Computed values

At the DD-r2SCAN level, Ni on La's site in hexagonal La2O3 (space group P-3m1) (net spin 2 μB at charge -1 and 1 μB at charge -2, in a metastable form at charge -1) (remark: it has rearranged away from the named sites; the host also self-traps holes; such values missed their lab check) shows a vertical photoluminescence energy for hole capture at charge -2 of 2.82 eV and a vertical photoionisation energy for hole release from charge state -1 of 5.30 eV.

According to harmonic transition-state theory on RPBE//rev-vdW-DF2, CH3OH(ads) → CH3O(ads) + H(ads) on Mo(321) at a N(CH3)2 precoverage of 3.6 nm⁻² (supercell area of 1.11 nm²) has a base-10 logarithm of the per-site reverse rate constant in s⁻¹ at 300 °C and unit coverages of -3.5.

At the HSE06 level, hafnium at the zirconium position complexed with lanthanum at the zirconium position in baddeleyite (ZrO2) (charge 0, spin 1/2, about C1 symmetry, nucleus: Zr with 7 O at 2.01 to 2.35 Å, 2.12 Å from the atom with the most spin) (remark: a lower, rearranged state exists) shows a CQ(⁹¹Zr) of -43.9 MHz, a η_EFG of 0.11, a Voronoi atomic spin population ρ of -0.015 electrons, a s-orbital spin population in the atom's PAW sphere of -0.002 electrons and an integrated d spin density inside the atomic PAW sphere of -0.011 electrons.

At the r2SCAN+rVV10 level, the band of the antisymmetric C-H stretch of CH3 bonded to C (2 modes per cell) at the reacting site after the step O-H* + SiMe3(OEt) → O-SiMe2(OEt)* + CH4 on OH-terminated α-cristobalite SiO2(101) with 4.9 single Si-OH groups per nm² (1.6 nm² surface cell) (remark: such values missed their lab check in r2SCAN+rVV10; the product may have lower forms) shows a minimum harmonic wavenumber among the band's modes of 3106 cm⁻¹, a maximum harmonic wavenumber among the band's modes of 3116 cm⁻¹, a harmonic infrared absorption frequency for surface-normal polarisation of 3107 cm⁻¹ and a harmonic vibrational wavenumber for polarisation in the surface plane of 3112 cm⁻¹.

According to PBEsol on r2SCAN geometries, interstitial In in NbC (space group Fm-3m) (remark: not checked against measurements; the ideal crystal is unstable in this method; it pushes an atom of C off its site) has a heat of solution of In from bulk indium of 10.65 eV.

At the LC-ωPBE-D3(BJ)/SMD//B3LYP-D4 level, the wet-etch step in which aqueous H2O2 breaks the Si-O bond of the SiO2 cluster model SiF3-OSiH3 while keeping its own O-O bond (3 additional explicit water molecules, 1 M etchant, associative pathway, not the lowest path found) (remark: this method missed its lab check) shows a Gibbs energy of activation at 25 °C taken as the largest increase from the reactants or any preceding minimum of 64.3 kJ/mol.

At the r2SCAN+rVV10 level, Ge,Sn-codoped polar orthorhombic ZrO2 (Pca2₁) with 6.25% Ge and 6.25% Sn on the cation sites (σ = 0, Zr28Ge2Sn2O64 SQS (one configuration), homogeneous P reversal through Pbcm, O anions traversing the metal planes) (remark: this method missed its lab check; real films switch at far lower fields) shows an Ec,int from the path's maximum slope, forward direction of 15.9 MV/cm and an intrinsic coercive field from the maximum slope of the switching path, backward of 16.3 MV/cm.

At the LAK on r2SCAN geometries level, Ta-doped rutile GeO2 (P42/mnm) with 2.08% of the Ge sites substituted (7.5×10²⁰ cm⁻³) (regularly spaced neutral dopants, constrained to the pristine r2SCAN cell, no SO coupling) (remark: not checked against measurements; dopant states pin the Fermi level, so the carrier count is an estimate) shows a doping-induced valence band edge shift (aligned at the host cores) of -0.012 eV, a remaining spectral weight at the top of the valence band of 100 %, a tantalum character of the valence band edge of 0.0 %, a minority-minus-majority spin splitting of the valence band maximum (VBM) of 0.000 eV, a doping-induced conduction band edge shift (aligned at the host cores) of 0.086 eV and a spectral weight retained by the conduction band edge of 86 %.